Calculated properties

Within scalar-relativistic Hartree-Fock, a pair of neutral Sc and La atoms in vacuum (most stable electronic state found, E = 0 for the dissociated atoms) (remark: not checked against measurements) is found to have a pair potential V(r) at r = 0.7 Å of 634.1 eV, a pair potential V(r) at r = 0.8 Å of 405.6 eV, a pair potential V(r) at r = 0.9 Å of 272.2 eV, a pair potential V(r) at r = 1 Å of 183.1 eV, a pair potential V(r) at r = 1.1 Å of 122.3 eV and a pair potential V(r) at r = 1.2 Å of 83.40 eV. Within scalar-relativistic PBE0, an isolated pair of neutral B and Ag atoms (lowest electronic state found, relative to the separate atoms) (remark: not checked against measurements) is found to have a pair potential V(r) at r = 0.9 Å of 57.46 eV, a pair potential V(r) at r = 1 Å of 34.27 eV, a pair potential V(r) at r = 1.1 Å of 20.63 eV, a pair potential V(r) at r = 1.2 Å of 12.31 eV, a pair potential V(r) at r = 1.3 Å of 7.063 eV and a pair potential V(r) at r = 1.4 Å of 3.686 eV. an isolated pair of neutral Kr and Rb atoms (lowest electronic state found, relative to the separate atoms) was studied in scalar-relativistic Hartree-Fock (remark: not checked against measurements), where its pair potential V(r) at r = 1.3 Å equals 72.55 eV, its pair potential V(r) at r = 1.4 Å equals 53.66 eV, its pair potential V(r) at r = 1.5 Å equals 40.39 eV, its pair potential V(r) at r = 1.6 Å equals 30.06 eV, its pair potential V(r) at r = 1.8 Å equals 16.68 eV and its pair potential V(r) at r = 2 Å equals 9.186 eV. Within scalar-relativistic Hartree-Fock, a pair of neutral Zn and Hf atoms in vacuum (most stable electronic state found, E = 0 for the dissociated atoms) (remark: not checked against measurements) is found to have a pair potential V(r) at r = 0.35 Å of 7641.2 eV, a pair potential V(r) at r = 0.4 Å of 5134.4 eV, a pair potential V(r) at r = 0.45 Å of 3581.4 eV, a pair potential V(r) at r = 0.5 Å of 2567.2 eV, a pair potential V(r) at r = 0.6 Å of 1376.2 eV and a pair potential V(r) at r = 0.7 Å of 747.3 eV.